DFT results

When the 180° domain wall on (10-10) in wurtzite ZnO (the zigzag inversion boundary IDB*, at +1% biaxial strain across the polar axis) is calculated with HSE06 on r²SCAN+rVV10 geometries (remark: not checked against measurements; small changes of the gap are unreliable), the calculated band-gap energy (of a single domain, on the supercell's k-mesh) is 2.52 eV, the calculated band-gap energy (with the walls, on the supercell's k-mesh) is 2.52 eV, the VBM shift relative to a single domain is 0.02 eV and the conduction band minimum relative to that of a single domain is 0.02 eV.
When the first transition state in the aqueous oxidation of the Ge-H bond of Ge(GeH3)F2-H (a cluster model of germanium) by H2O2 (3 further explicit waters, etchant at 1 mol/L, multistep oxidation; at this point: Ge-O forms and 2 H transfers) is calculated with B3LYP-D4/C-PCM, the interatomic distance r(Ge-H) for the bond to the departing group is 1.535 angstrom, the imaginary-mode frequency νi (magnitude) is 592 cm-1, the incipient Ge–O bond length is 2.024 angstrom and the angle between the forming bond and the leaving-group bond is 91 °.
We ran PBE0-D3(BJ)/SMD//B3LYP-D4 with no outer waters on the aqueous equilibrium [Ru(H2O)6]²⁺ + C3H3N2⁻ ⇌ [Ru(C3H4N2)(OH)(H2O)4]⁺ + H2O (ligand, in any protonation state: imidazole) (remark: the same calculation in ωB97M-V/SMD missed its lab check; the method's mean absolute error on like measurements is 8.8 log units) and found that its log10 of the association constant at 25 °C is 19.7.
When Y on Si's site in diamond cubic Si (Fd-3m) (charge +1) is calculated with r²SCAN (remark: such values missed their lab check; one k-point can split like atoms by about 0.3 eV; the frozen core may make Si's shifts 10 to 20% too large), the defect-induced change in the 2p binding energy of one silicon atom 4.3 Å from the center of the defect (initial-state model, relative to the perfect crystal) is 0.30 eV.
We ran r²SCAN on V(Nb)^0 in Nb4N3 (niobium nitride) (I4/mmm) (rich limits set by the pure elements or spontaneous vacancies, ignoring other compounds) (remark: not checked against measurements) and found that its formation energy under Nb-rich conditions is 1.63 eV and its formation energy under N-rich conditions is 0.00 eV.
When gaseous InCl2(OSiMe3)⁺ (doublet, cation of: dichloro(trimethylsiloxo)indium) is calculated with ωB97X-D3(BJ), the ZPE is 3.147 eV.
When the gas-phase dissociation Si(tBu)Cl3 → Si(tBu)Cl2 + Cl is calculated with r²SCAN-D4//ωB97X-D3(BJ) (remark: not checked against measurements), the bond strength (BDE, 0 K) is 4.67 eV.
We ran r²SCAN on a Zn atom (neighbours O at 1.95, 1.98, 2.01 and 2.06 Å; H at 1.88 Å; nearest metal Zn at 2.87 Å; 1.88 Å from the defect) at interstitial H (charge 0; as H on metal; nearest metals Zn at 1.8 Å, Zn at 1.9 Å, Zn at 2.6 Å, Ga at 2.6 Å and Zn at 3.0 Å) in amorphous phase of In-Ga-Zn-O with 2:1:3 cation stoichiometry (remark: a learned potential made the glass; the structure isn't a minimum in HSE06; this form is never the stable one in HSE06) and found that its s-projected atomic spin population (PAW sphere) is -0.008 electrons, its α minus β p-electron population in the atom's PAW sphere is 0.003 electrons and its local d spin magnetization in the PAW sphere is 0.042 electrons.
We ran PBEsol on HSE06 geometries on the (H(i) + As(Si)) complex in low quartz (silicon(IV) oxide) (charge -1, spin 1/2, about C1 symmetry, nucleus: As with 3 O at 1.87 to 1.98 Å, part of the defect and with the most spin) (remark: this charge is never the stable one; the isotropic part lacks core polarization; in a test radical the isotropic part was over 25% off the all-electron value) and found that its isotropic part of the ⁷⁵As hyperfine interaction is 67.9 MHz and its axial hyperfine interaction parameter b for ⁷⁵As (where A∥ = a + 2b) is 268 MHz.
When an O atom (bonded to 2 In and 2 Zn; 3.07 Å from the defect) at an O vacancy (charge 0; the missing O was bonded to 2 In, 1 Ga and 1 Zn; nearest metals Ga at 1.5 Å, In at 1.9 Å, Zn at 2.0 Å, In at 2.6 Å and Ga at 3.0 Å) in amorphous phase of In-Ga-Zn-O with 3:1:2 cation stoichiometry is calculated with HSE06 on r²SCAN geometries (remark: such values missed their lab check; a learned potential made the glass), the nuclear quadrupole coupling constant C_Q of ¹⁷O is 2.25 MHz.
We ran transition-state theory on r²SCAN+rVV10 on butyl(dimethylamino)dimethylsilane adsorbed on pristine Cu(111) (1.48 nm² cell) and found that its Ea(molecular desorption, 250 °C) in the Arrhenius rate law is 1.26 eV, its log10(ν_des / s⁻¹) for desorption of the intact molecule at 250 °C is 19.3, its log10 of the first-order rate constant for molecular desorption in s⁻¹ at 150 °C is 4.3, its log10 of the first-order rate constant for molecular desorption in s⁻¹ at 250 °C is 7.2, its log10 of the first-order rate constant for molecular desorption in s⁻¹ at 350 °C is 9.1 and its log10 of the first-order rate constant for molecular desorption in s⁻¹ at 450 °C is 10.5.
When an O atom (bonded to 1 In and 2 Zn at 1.82 to 2.06 Å) in amorphous InGaZnO4 of low density (4.75 g/cm³) (defect-free, quenched sample 5) is calculated with HSE06 on r²SCAN geometries (remark: such values missed their lab check; a learned potential made the glass), the nuclear quadrupole coupling constant C_Q of ¹⁷O is 3.84 MHz.
When an isolated neutral Be–Cd atom pair (lowest electronic state found, head-on collision, by centre-of-mass energy) is calculated with scalar-relativistic r²SCAN (remark: not checked against measurements), the internuclear separation at closest approach for E = 1 eV is 1.993 angstrom, the internuclear separation at closest approach for E = 3 eV is 1.713 angstrom, the internuclear separation at closest approach for E = 10 eV is 1.359 angstrom, the internuclear separation at closest approach for E = 30 eV is 1.062 angstrom, the internuclear separation at closest approach for E = 100 eV is 0.791 angstrom and the internuclear separation at closest approach for E = 300 eV is 0.568 angstrom.
When the reaction MoCl5 → MoCl4* + Cl* at a full inhibitor layer of butylsilane (bound by SiH3(nBu) + H* → SiC4H11* + H2; 2.7 per nm²), less one molecule per cell, on amorphous Al2O3 with 7.2 OH/nm² (1.11 nm² cell, gas at 10 Pa) is calculated with transition-state theory on optB88-vdW//r²SCAN+rVV10 (remark: not checked against measurements; from a constrained structure, not a true saddle; in the adsorbed product the ligand only bridges to the surface; one patch of a glass that a learned potential made; the constraint may raise the top; the product can fall back, so it assumes a further step that takes 1 s; the slab has a lower form; with estimated vibrations), the log10 of the net rate per site in s⁻¹ at 250 °C, ignoring competing reactions is -3.9, the log10 of the net rate per site in s⁻¹ at 400 °C, ignoring competing reactions is -6.1 and the log10 of the net rate per site in s⁻¹ at 550 °C, ignoring competing reactions is -7.5.
We ran ωB97M-V/C-PCM//B3LYP-D4 on the aqueous-phase hydrolysis of the Ga-N linkage by H3O⁺ in the GaCl2(H2O)-NH2 cluster representing GaN (3 further explicit waters, etchant at 1 mol/L, hydrolysis) (remark: this method missed its lab check; the metal has fewer neighbors than in many solids, so may react far more easily than its film; the metal may hold too few waters; ωB97M-V's barriers on metals are below measured ones) and found that its free energy of activation ΔG_act (25 °C, max. rise from reactants or any prior minimum) is 54.7 kJ/mol and its log₁₀(k_TST/s⁻¹) per bond (25 °C, [etchant] = 1 M) is 3.2.
When a Ge dangling bond (backed by two Ge and one O) near the interface of Al2O3 on Ge(001) (0.2 Å into the Ge from interface 2, the lower (001) face of Ge against Al2O3) is calculated with HSE06 (remark: one site in one model; a metastable level; this method failed its lab check on Si and SiC; includes rebonding), the total mass-weighted displacement, +1/0 is 9.7 amu^½ Å.
When the reaction WBr5* + Al* → WBr4* + AlBr* on the W(110) surface is calculated with optB88-vdW//rev-vdW-DF2 (remark: the same calculation in rev-vdW-DF2 missed its lab check; the saddle has no imaginary mode on a rigid slab; close to its periodic image, so may depend on the cell's size; a lower minimum lies just before the saddle; further bonds break past the saddle; the top lies below the separated reactants or products), the ETS − EIS, with the reactants adsorbed separately as the initial state is -0.16 eV.
When the surface reaction CCHCC_ads → CCHC_ads + C_ads over Rh(211) is calculated with optB88-vdW//rev-vdW-DF2 (remark: the same calculation in rev-vdW-DF2 missed its lab check), the ETS − EIS, with the adsorbed reactant as initial state is 0.94 eV.
We ran optB88-vdW//rev-vdW-DF2 on Si(CH3)3(OC(CH3)(CHC(CH3)(O))) adsorbed on Co(0001) (remark: the same calculation in rev-vdW-DF2 missed its lab check) and found that its adsorption energy E_ads (negative = bound) is -1.98 eV and its formation energy relative to CH4(g), H2O(g), SiH4(g) and H2(g) is 3.55 eV.
We ran scalar-relativistic r²SCAN on an isolated neutral He–Os atom pair (lowest electronic state found, the interaction energy over the bare nuclei's repulsion) (remark: not checked against measurements; lacks spin-orbit coupling, which matters here) and found that its screening function χ at an internuclear separation of 2 Å is 0.000492, its screening function χ at an internuclear separation of 2.2 Å is 0.000312, its screening function χ at an internuclear separation of 2.4 Å is 0.000199, its screening function χ at an internuclear separation of 2.6 Å is 0.000126, its screening function χ at an internuclear separation of 2.8 Å is 7.81e-05 and its screening function χ at an internuclear separation of 3 Å is 4.77e-05.
We ran CCSD(T)//ωB97X-D3(BJ) on the gas-phase dissociative ionization e⁻ + SnH2(thf) → SnH(thf)⁺ + H + 2 e⁻ (thf: tetrahydrofuran) (remark: not checked against measurements) and found that its thermodynamic threshold energy at 0 K is 8.50 eV.
We ran r²SCAN on N on O's site in amorphous In-Zn oxide (In:Zn = 2:1) (charge -1, as a nitride ion, with N bonded to Zn at 2.02 Å, In at 2.11 Å, In at 2.12 Å, In at 2.16 Å) (remark: a learned potential made the glass; in a larger cell the conduction band may take its electrons) and found that its highest harmonic wavenumber of the defect with the host atoms frozen is 640 cm-1 and its net Bader charge of that nitrogen atom is -1.50 e.
We ran r²SCAN+rVV10 on the band of the symmetric Si-H stretch of SiH3 bonded to Si (one mode per cell) at the reacting site after the step SiH4(g) → SiH3* + H* (at the two atoms of one dimer (bare Si and bare Si)) on clean Si0.75Ge0.25(001)-2×1 (2.4 nm² cell) (remark: not checked against measurements; this method's intensities are noisy on Si and Ge, and weak ones by twofold or more; the product may have lower forms) and found that its IIR per cell (E ⊥ surface) is 5.7 km/mol.
We ran r²SCAN+SOC + Boltzmann transport with a constant mean free path on SrPdGe3 (strontium palladium germanide) (I4mm) (r2SCAN structure) (remark: the same calculation in r2SCAN missed its lab check; a component's sign depends on the scattering that is assumed) and found that its ordinary low-field Hall coefficient RH for B ∥ a at 295 K (negative for electrons) is -1.13 ×10⁻¹⁰ m³/C, its 295 K low-field ordinary Hall coefficient (B along c, electrons negative, holes positive) is 1.94 ×10⁻¹⁰ m³/C and its ordinary Hall coefficient R0 in the weak-field limit at 295 K, averaged over directions (negative for electron-like carriers) is -0.107 ×10⁻¹⁰ m³/C.